Computed values

Task: estimate the PBEsol result for the magnesium cadmium zinc selenide Mg2CdZnSe4 (space group I-42m).
Answer: static dielectric constant 8.8